{"compound": "SnPb₄TeS₄", "space_group": "R3m, rhombohedral", "method": "r²SCAN+rVV10", "density [g/cm³]": 7.34, "energy above competing phases [meV/atom]": 28, "cohesive energy [eV/atom]": 3.65}
{"compound": "ZrV2Se4", "space_group": "C2/m", "method": "r²SCAN", "density [g/cm³]": 5.62, "energy above competing phases [meV/atom]": 43, "cohesive energy [eV/atom]": 4.83}
{"compound": "LiCoPO4", "space_group": "Pnma", "method": "r²SCAN+U", "density [g/cm³]": 3.77, "energy above competing phases [meV/atom]": -4}
{"compound": "NaInSe2", "space_group": "R-3m", "method": "r²SCAN+rVV10", "density [g/cm³]": 5.20, "energy above competing phases [meV/atom]": -62, "cohesive energy [eV/atom]": 3.30}
{"compound": "SnMg₃₂C₁₅", "space_group": "Im3̄m, cubic", "method": "HSE", "density [g/cm³]": 2.67, "energy above competing phases [meV/atom]": 289}
{"compound": "CuCaAs₂O₇", "space_group": "P2₁/c, monoclinic", "method": "GGA-PBEsol", "density [g/cm³]": 4.32, "energy above competing phases [meV/atom]": 76}
{"compound": "Nd2Cd7", "space_group": "P-3m1", "method": "r²SCAN", "density [g/cm³]": 8.32, "energy above competing phases [meV/atom]": 56, "states at Fermi level [per eV per atom]": 0.30}
{"compound": "Cu₄Li₂S₃", "space_group": "C2/m, monoclinic", "method": "r²SCAN", "density [g/cm³]": 4.40, "energy above competing phases [meV/atom]": 29, "cohesive energy [eV/atom]": 3.69}